Calculated properties

trigonal ordered Ga$_{0.5}$Al$_{0.5}$N [P3m1, trigonal], ε$_{biax}$ = +4.5% in the (0001) plane by DFT (PBE) -> mean electron mass 0.22 electron masses